First-principles data

| Crystal | System | Method | Remark | log10 of the first-order rate constant for reaction of the adsorbed species, in s⁻¹, at 400 °C |
|---|---|---|---|---|
| amorphous SiO2 with 4.1 OH per 100 Å² of surface | reaction MoF6 → MoF5* + F* at a full inhibitor layer of bis(dimethylamino)dimethylsilane (bound by SiMe2(NMe2)2 + H* → SiC4H12N* + C2H7N; 2.1 per nm²), less one molecule per cell,, 1.45 nm² cell, gas at 10 Pa | transition-state theory on optB88-vdW//r2SCAN+rVV10 | not checked against measurements; its electronic state is in doubt; one patch of a glass that a learned potential made; the reference layer relaxed to a lower form; the slab has a lower form; with estimated vibrations | -0.5 |